First-principles data

According to r2SCAN + one-dimensional multiphonon theory with HSE06 coupling, a sulfur dopant on an oxygen site neighboring an interstitial hydrogen atom in monoclinic hafnium oxide (space group P21/c) (3-fold Hf-coordinated O site, mean distance 2.08 Å, total magnetic moment 0 μB for q = +1 and 1 μB for q = 0) (remark: one charge is never the lowest (negative U); from an extrapolated curve; such values missed their lab check badly, and real capture can be far faster) has an electron trapping cross-section at 300 K, direct multiphonon mechanism, trap charge +1 before capture of 7.8e-15 cm².
According to HISS + one-dimensional multiphonon theory with HSE06 coupling, a sulfur dopant on a nitrogen site neighboring a gallium monovacancy in wurtzite gallium nitride (space group P63mc) (N↑ − N↓ equivalent to 1 μB at q = -1 and 0 μB at q = -2) (remark: such values missed their lab check badly, and real capture can be far faster) has an electron trapping cross-section at 300 K, direct multiphonon mechanism, trap charge -1 before capture of 5.1e-22 cm².